Computed values

| compound | symmetry | case | method | CBM depth below vacuum [eV] |
|---|---|---|---|---|
| WMoS₄ | #6 | ultrathin sheet, 1-layer-thick film | r2SCAN+rVV10 | 4.09 |